First-principles data

At the r²SCAN+U level, Sr3CoIrO6 in No. 15 shows a phonon free energy F_ph(50 K) of 53 meV per atom, a phonon free energy F_ph(100 K) of 51 meV per atom, a phonon free energy F_ph(200 K) of 39 meV per atom, a phonon free energy F_ph(298 K) of 18 meV per atom, a phonon free energy F_ph(600 K) of -84 meV per atom and a phonon free energy F_ph(1000 K) of -276 meV per atom.
At the r2SCAN level, BiRuSe in No. 14 (at 300 K) shows a frequency ω at which the normalized cumulative κ_L of 100 nm grains reaches 50% of 65 cm^-1 and a frequency ω at which the normalized cumulative κ_L of 100 nm grains reaches 90% of 145 cm^-1.